DFT results

Formula; Space group; System; Functional; Result
MnFeO3; Cc; -; r2SCAN+U; formation energy from the elements -1.83 eV/atom
B2CoO4; C2/c, No. 15; double counting: following, kelvin: 600; PBEsol+DMFT at 600 K; "minimum of the magnetic-ion character at the VBM and at the CBM (DMFT, 0 if gapless or if the gap is set by a wide band) 84 %; DMFT average long-lived local moment per Co atom 2.9 μB"